1. dehydrated amorphous SiO2 surface exposing strained silicon atoms and bearing 1.4 free OH groups per square nanometer, C atom (in C2H6Al; bonded to 3 H and Al; one of 2 alike) of the adsorbed product of the step O-H* + AlMe3 → O-AlMe2* + CH4, coverage 0.69 per nm²: r2SCAN ΔSCF on r2SCAN+rVV10 geometries (remark: not checked against measurements; one small patch, and a learned potential made the glass; the surface is metastable, as it has a lower form; the product may have lower forms) C 1s core-level shift with respect to C bound to 3 H and Al in gaseous TMA -0.78 eV, C 1s core-level shift in the initial-state approximation, referenced to C bonded to 3 H and Al in gaseous Al(CH3)3 0.02 eV, final-state part of the C 1s binding-energy shift vs. C bonded to 3 H and Al in gas-phase TMA -0.80 eV
2. β-Si3N4 (0001) facet functionalized with NH2 at 6.0/nm² and NH at 6.0/nm², C atom (in a molecule with no bond to the surface; bonded to 3 H and C; one of 3 alike) of intact adsorbed (2,4-dimethylpentadienyl)(ethylcyclopentadienyl)ruthenium, coverage 0.67 per nm²: r2SCAN ΔSCF on r2SCAN+rVV10 geometries (remark: not checked against measurements) core-level C 1s binding-energy shift (relative to C bonded to 3 H and C in gaseous Ru(EtCp)(dmpd), C-C 1.50 Å) -0.48 eV, initial-state part of the C 1s shift (relative to C bonded to 3 H and C in gaseous Ru(EtCp)(dmpd), C-C 1.50 Å) 0.18 eV, final-state (screening) part of the C 1s shift (relative to C bonded to 3 H and C in gaseous Ru(EtCp)(dmpd), C-C 1.50 Å) -0.66 eV
3. Ir(111) (clean surface), C atom (in C2H6N; bonded to 3 H and N; one of 2 alike) of the adsorbed product of the step Ta(NMe2)5 → Ta(NMe2)4* + NMe2*, coverage 0.98 per nm²: RPBE ΔSCF on r2SCAN+rVV10 geometries (remark: not checked against measurements; the product may have lower forms) C 1s XPS chemical shift vs. C bonded to 3 H and N in gas-phase Ta[N(CH3)2]5 (adsorbate-free surface work function added) -0.32 eV
4. SiO2 on the polar faces of 4H-SiC (model 3), C atom (bonded to 4 Si at 1.87 to 1.89 Å; 4.9 Å from the defect's centre; 3.9 Å into the 4H-SiC from the interface at the Si face (0001) of 4H-SiC) at interstitial H (charge -1; 7.0 Å into the 4H-SiC from the interface at the C face (000-1) of 4H-SiC) in a stack: r2SCAN ΔSCF on HSE06 geometries (remark: atoms' shifts narrowly missed their lab check; one small model of the interface) C 1s binding energy shift with respect to the average in the interior of defect-free 4H-SiC -0.40 eV
5. Ru(0001), with a quarter layer of O in hcp hollows (2×2), C atom (in CH3; bonded to 3 H, and to Ru of the surface) of the adsorbed product of the step InMe3 → InMe2* + Me*, coverage 0.99 per nm²: PBEsol ΔSCF on r2SCAN+rVV10 geometries (remark: not checked against measurements; the product may have lower forms) EB(C 1s) + Φ(adsorbate-free surface) − EB(C 1s, C bonded to 3 H and In in gas-phase InMe3) -0.93 eV
6. hydroxylated m-HfO2(-111) with 2.3 terminal OH, 2.3 bridging OH and 2.3 H2O per nm², C atom (in C6H18N3Zr; bonded to 3 H and N; one of 6 alike) of the adsorbed product of the step O-H* + Zr(NMe2)4 → O-Zr(NMe2)3* + HNMe2, coverage 0.76 per nm²: PBEsol ΔSCF on r2SCAN+rVV10 geometries (remark: not checked against measurements; the product may have lower forms) shift in C 1s binding energy from C bonded to 3 H and N in gas-phase Zr(NMe2)4 (mean over 8 atoms) -0.44 eV
7. La2O3(0001) (hexagonal, hydroxylated, 10.0 OH/nm²), C atom (bonded to O and 2 C, and to O of the surface) of intact adsorbed hexafluoroacetylacetone (enol), coverage 0.83 per nm²: PBEsol ΔSCF on r2SCAN+rVV10 geometries (remark: not checked against measurements; one of several forms of this termination; the surface is metastable, as it has a lower form; a bond of the surface opens; a little less sure, as it converged slowly) C 1s binding energy shift relative to C bonded to O and 2 C in gas-phase Hhfac (heavy-atom neighbors at 1.23, 1.43 and 1.54 Å) -2.42 eV
8. surface-hydroxylated anatase TiO2(001) (4.7 OH_t/nm²), C atom (in C6H15O3Ti; bonded to 2 H, O and C; one of 3 alike) of the adsorbed product of the step O-H* + Ti(OEt)4 → O-Ti(OEt)3* + EtOH, coverage 0.78 per nm²: r2SCAN ΔSCF on r2SCAN+rVV10 geometries (remark: not checked against measurements; the real surface's full reconstruction is left out; the product may have lower forms) core-level C 1s binding-energy shift (relative to C bonded to 2 H, O and C in gaseous Ti(OEt)4) -0.01 eV, initial-state part of the C 1s shift (relative to C bonded to 2 H, O and C in gaseous Ti(OEt)4) 0.95 eV, final-state (screening) part of the C 1s shift (relative to C bonded to 2 H, O and C in gaseous Ti(OEt)4) -0.96 eV
9. surface-hydroxylated (0001) α-Al2O3 (areal density of bridging OH = 15.3 nm⁻²), C atom (in a molecule with no bond to the surface; bonded to 4 C; C-C 1.51 to 1.54 Å) of intact adsorbed 2,2,6,6-tetramethyl-3,5-heptanedione (enol), coverage 0.73 per nm²: HSE06 ΔSCF on r2SCAN+rVV10 geometries (remark: not checked against measurements) core-level C 1s binding-energy shift (relative to C bonded to 4 C in gaseous Hthd, 1.51, 1.53, 1.54 and 1.54 Å from its heavy neighbours) -0.29 eV
10. (2×1)-reconstructed Si0.5Ge0.5(100) with each dimer atom capped by a single H, C atom (in C2H5Zn; bonded to 2 H, C and Zn) of the adsorbed product of the step Si-H* + ZnEt2 → Si-ZnEt* + C2H6, coverage 0.82 per nm²: r2SCAN ΔSCF on r2SCAN+rVV10 geometries (remark: not checked against measurements; one random arrangement of the alloy; the product may have lower forms) core-level C 1s binding-energy shift relative to C bonded to 2 H, C and Zn in gaseous ZnEt2 -1.09 eV, initial-state contribution to the C 1s core-level shift relative to C bonded to 2 H, C and Zn in gas-phase ZnEt2 0.43 eV, final-state (screening) part of the C 1s shift (relative to C bonded to 2 H, C and Zn in gaseous ZnEt2) -1.52 eV
11. bare, unpassivated NiSi(010) (space group No. 62, Pnma setting, b shortest), C atom (bonded to H and 2 C; one of 2 alike) of intact adsorbed RuCp2, coverage 0.89 per nm²: RPBE ΔSCF on r2SCAN+rVV10 geometries (remark: not checked against measurements; the thin slab distorts; the surface is metastable, as it has a lower form; partly dissociated, with a bond stretched by over 18%) C 1s CLS (reference: C bonded to H, 2 C and Ru in RuCp2 gas, adsorbate-free surface WF added) -1.32 eV
12. clean Ge(100)-p(2×2) with buckled dimers, C atom (bonded to H, 2 C and Mg; C-C 1.37 to 1.45 Å, C-Mg 2.52 Å; one of 2 alike) of intact adsorbed MgCp2, coverage 0.78 per nm²: PBEsol ΔSCF on r2SCAN+rVV10 geometries (remark: not checked against measurements; partly dissociated, with a bond stretched by over 18%; less sure, as electrons probably drifted into a level that the hole pulls down) ΔEB(C 1s) relative to C bound to H, 2 C and Mg in the free Mg(C5H5)2 molecule -0.90 eV
13. hydroxylated SnO2(110) surface of rutile carrying 4.7 terminal plus 4.7 bridging OH per nm², C atom (in CH3O3S; bonded to 3 H and S) of the adsorbed product of the step OH* + MeSO3H → O3SMe* + H2O, coverage 0.78 per nm²: r2SCAN ΔSCF on r2SCAN+rVV10 geometries (remark: not checked against measurements; the product may have lower forms) EB(C 1s) − EB(C 1s, C bonded to 3 H and S in gas-phase MeSO3H) -1.45 eV, initial-state part of the C 1s shift (relative to C bonded to 3 H and S in gaseous MeSO3H) -0.40 eV, final-state (screening) part of the C 1s shift (relative to C bonded to 3 H and S in gaseous MeSO3H) -1.05 eV
14. bare monoclinic ZrO2(001), C atom (in C2H5O; bonded to 2 H, O and C) of reacted EtOH (split into C2H5O (on Zr) and H (on O)), coverage 0.93 per nm²: PBEsol ΔSCF on r2SCAN+rVV10 geometries (remark: not checked against measurements; the surface is metastable, as it has a lower form; other products may be lower) ΔBE C 1s vs. C bonded to 2 H, O and C in EtOH(g) -0.72 eV
15. Mo(110)-(2×1)-O (θ = 1/2, 3-fold hollow sites), C atom (bonded to 3 H and N; one of 4 alike) of intact adsorbed Hf(NEtMe)4, coverage 0.55 per nm²: PBEsol ΔSCF on r2SCAN+rVV10 geometries (remark: not checked against measurements; at best metastable, as a reacted form is lower) core-level C 1s binding-energy shift (relative to C bonded to 3 H and N in gaseous Hf(NEtMe)4, a mean over 4 such atoms, after adding the adsorbate-free surface's work function) -0.69 eV
16. Cu(111) (clean surface), C atom (in C10H14CuO4; bonded to O and 2 C; one of 4 alike) of the adsorbed product of the step Cu(acac)2 → Cu(acac)* + acac*, coverage 1.14 per nm²: r2SCAN ΔSCF on r2SCAN+rVV10 geometries (remark: not checked against measurements; the product may have lower forms) work-function-corrected C 1s binding energy shift vs. C with 4 bonded H neighbours in CH4 vapour (Φ of the adsorbate-free surface added) -0.09 eV, initial-state C 1s binding energy shift (vs. C bound to 4 H in gaseous CH4, work function of the adsorbate-free surface added) 4.10 eV, final-state (FS) term of the C 1s CLS (ref. C bound to 4 H in CH4 gas, adsorbate-free surface WF added) -4.19 eV